First-principles data

1. In2Al3BN6 (space group R3): PBEsol calculated smallest direct gap 1.495 eV
2. FeCoAl₂ intermetallic (space group P4/mmm, no. 123): r²SCAN (remark: doubtful: it relaxed to a cell whose proportions differ from the given one's by over 8%) density of states within about 0.2 eV of the Fermi level 0.448 states/eV per atom, mean Fermi velocity 4.041 10⁵ m/s, spin polarisation near the Fermi level -48.28 %, largest spin moment on one atom 2.438 μB
3. Hf₃NbCN₂ (space group Imm2, no. 44), +0.5% uniaxial strain along [001]: PBEsol+DMFT largest lasting moment of a d shell in the paramagnet 0.033 μB, largest instantaneous moment of a d shell 1.663 μB, mass enhancement of the quasiparticles 1.030
4. RuPt (space group P4/mmm), +3.38% shear strain between [001] and [100]: GW (G₀W₀@PBE) density of states within about 0.2 eV of the Fermi level 1.376 states/eV per atom, mean Fermi velocity 4.633 10⁵ m/s
5. YbPt₅ intermetallic (space group Cm, no. 8), -1% biaxial strain in the (001) plane: PBEsol (remark: doubtful: the average over energy may be far from the value at the Fermi level itself, and can even change the other way) density of states within about 0.2 eV of the Fermi level 3.022 states/eV per atom
6. Co4Pt3 (space group Imm2): PBEsol magnetic moment 1.2 μB per atom
7. CaMgPH (space group P63mc): MS-B86bl formation energy -0.8 eV per atom
8. MoCr2Ge (space group Ama2): LAK density of states within about 0.2 eV of the Fermi level 0.647 states/eV per atom
9. ZnCdGe₂As₄ (space group P1, no. 1): PBEsol formation energy -0.1 eV per atom
10. ordered ZrBr₂.₅Cl₀.₅ (space group Amm2, no. 38): vdW-DF3-opt2 density of states within about 0.2 eV of the Fermi level 0.539 states/eV per atom
11. Ag3PO4 (space group P-43n), +2.25% biaxial strain in the (001) plane: revTPSS onset of strong absorption (10 per μm) 3.416 eV, reflectance at 589 nm 14.36 %, refractive index at 589 nm 2.201, extinction coefficient at 589 nm 0.185, refractive index at 193 nm 1.682, extinction coefficient at 193 nm 0.996; vs lab value: unstrained Ag3PO4 (cubic H2_1, P-43n): refractive index 1.975 (at 589 nm)
12. Cu3Au-type TiPt₃, +0.5% uniaxial strain along [001]: HSE06 (remark: doubtful) density of states within about 0.2 eV of the Fermi level 0.218 states/eV per atom